Calculated properties

We ran PBEsol ΔSCF on r2SCAN+rVV10 geometries on a C atom (in C3H9HfNO; bonded to 3 H and C) of the adsorbed product of the step (O)2Hf(NEtMe)2* + H2O → (O)2Hf(NEtMe)(OH)* + HNEtMe (earlier: Hf(NEtMe)4 binds at O-H and loses NEtMe as HNEtMe, then the grafted group loses NEtMe as HNEtMe to another O-H) on amorphous SiO2 bearing 4.1 OH groups per square nanometer (adsorption density 0.69 nm⁻²) (remark: not checked against measurements; one small patch, and a learned potential made the glass; the surface is metastable, as it has a lower form; the product may have lower forms) and found that its C 1s binding energy shift relative to C bonded to 3 H and one C in gas-phase Hf(NEtMe)4 is -0.15 eV.
We ran PBEsol ΔSCF on r2SCAN+rVV10 geometries on a C atom (bonded to 3 H and N; one of 3 alike) of intact adsorbed Hf(NEtMe)4 on hydroxylated monoclinic HfO2(-111) surface (2.3 terminal OH/nm², 2.3 bridging OH/nm²) (adsorption density 0.76 nm⁻²) (remark: not checked against measurements) and found that its binding-energy offset of the C 1s photoemission line from that of C bonded to one N and 3 H in Hf(NMeEt)4 gas is -0.49 eV.
We ran r2SCAN ΔSCF on r2SCAN+rVV10 geometries on a C atom (bonded to H and 2 C, and to Ru of the surface; C-C 1.44 Å, C-surface Ru 2.59 Å) of intact adsorbed PhSH on bare Ru(0001) (coverage 0.99 per nm²) (remark: not checked against measurements; at best metastable, as a reacted form is lower) and found that its core-level C 1s binding-energy shift (relative to C bonded to H and 2 C in gaseous PhSH, 1.39 and 1.40 Å from its heavy neighbours, after adding the adsorbate-free surface's work function) is -0.53 eV, its initial-state part of the C 1s shift (relative to C bonded to H and 2 C in gaseous PhSH, 1.39 and 1.40 Å from its heavy neighbours, after adding the adsorbate-free surface's work function) is 2.44 eV and its final-state (screening) part of the C 1s shift (relative to C bonded to H and 2 C in gaseous PhSH, 1.39 and 1.40 Å from its heavy neighbours, after adding the adsorbate-free surface's work function) is -2.97 eV.
We ran r2SCAN ΔSCF on r2SCAN+rVV10 geometries on a C atom (bonded to 3 H and N; one of 3 alike) of intact adsorbed NMe3 on amorphous Al2O3 bearing 7.2 OH groups per square nanometer (adsorption density 0.90 nm⁻²) (remark: not checked against measurements; one small patch, and a learned potential made the glass; the surface is metastable, as it has a lower form) and found that its core-level C 1s binding-energy shift (relative to C bonded to 3 H and N in gaseous NMe3) is -0.09 eV, its initial-state part of the C 1s shift (relative to C bonded to 3 H and N in gaseous NMe3) is 0.91 eV and its final-state (screening) part of the C 1s shift (relative to C bonded to 3 H and N in gaseous NMe3) is -1.00 eV.
We ran PBEsol ΔSCF on r2SCAN+rVV10 geometries on a C atom (in C4H4S; bonded to H and 2 C, and to Mo of the surface; C-C 1.43 Å, C-surface Mo 2.59 Å) of reacted thiophene (rearranged) on bare Mo(110) (coverage 0.89 per nm²) (remark: not checked against measurements; other products may be lower) and found that its core-level C 1s binding-energy shift (relative to C bonded to H and 2 C in gaseous thiophene, after adding the adsorbate-free surface's work function) is -1.14 eV.
We ran r2SCAN ΔSCF on r2SCAN+rVV10 geometries on a C atom (bonded to 2 H, and to 2 Si of the surface) of intact adsorbed CH2 on H/Si(100)-(2×1) (1 ML, one H per dimer atom) (adsorption density 0.85 nm⁻²) (remark: not checked against measurements; at best metastable, as a reacted form is lower; a bond of the surface opens) and found that its C 1s CLS relative to C coordinated to 4 H in an isolated CH4 molecule is -3.37 eV, its initial-state contribution to the C 1s core-level shift relative to C bonded to 4 H in gas-phase CH4 is 0.44 eV and its final-state term of ΔBE(C 1s) vs. gas-phase CH4 (reference C bonded to 4 H) is -3.81 eV.
When Al on Si's site in 4H-SiC in P63mc (4H polytype, charge -1, on the Si site with 4 C at 1.89 to 1.90 Å, atom: C with 3 Si at 1.85 Å and 1 Al at 1.97 Å, 2.0 Å from the defect) is calculated with PBEsol ΔSCF on r2SCAN geometries (remark: such values missed their lab check), the carbon 1s core-electron binding energy minus its value at the same site in the defect-free lattice is -1.02 eV and the C 1s core-level binding energy shift relative to the average over C sites in the perfect crystal is -0.99 eV.
We ran PBEsol ΔSCF on r2SCAN+rVV10 geometries on a C atom (in C4H14N3Ti; bonded to 3 H and N; one of 4 alike) of the adsorbed product of the step N-Ti(NMe2)3* + NH3 → N-Ti(NH2)(NMe2)2* + HNMe2 (earlier: Ti(NMe2)4 binds at N-H and loses NMe2 as HNMe2) on β-Si3N4(0001) (6.0 NH2/nm², 6.0 NH/nm²) (adsorption density 0.67 nm⁻²) (remark: not checked against measurements; the product may have lower forms) and found that its C 1s core-electron binding energy shift ΔCEBE relative to C with 3 H and N as bonded neighbours in Ti(NMe2)4 vapour is -1.08 eV.